rev-vdW-DF2 run on H2 adsorbed on Mo(110) precovered with 2.9 (CH3)3CN per nm², 1.75 nm² cell (remark: an adsorbed state may be short-lived; it may split as it lands) finished: shortest bond from adsorbate H to surface Mo = 1.88 Å, H-H bond length within the adsorbate = 0.89 Å
RPBE run on H adatom on the bare β-Mo2N(001) surface, adsorbate surface density 0.69 × 10¹⁸ m⁻² (remark: the surface is metastable, as it has a lower form) finished: shortest bond from adsorbate H to surface Mo = 2.11 Å
rev-vdW-DF2 run on MoH2Cp2 adsorbed on Si-terminated Mo5Si3(110) finished: shortest bond from adsorbate H to surface Mo = 1.97 Å, longest Mo-C bond length within the adsorbate = 2.36 Å, longest C-C bond length within the adsorbate = 1.44 Å, Mo-H bond length within the adsorbate = 1.80 Å
rev-vdW-DF2 run on adsorbed H atom on Si-terminated tetragonal MoSi2(112) in the presence of preadsorbed F (14.5 atoms nm⁻²), periodic surface cell of 1.24 square nanometres (remark: the surface itself rearranges; the layer has a lower arrangement that the search missed; may include a further rebuilding of the surface) finished: shortest bond from adsorbate H to surface Mo = 1.75 Å, shortest bond from adsorbate H to surface Si = 1.83 Å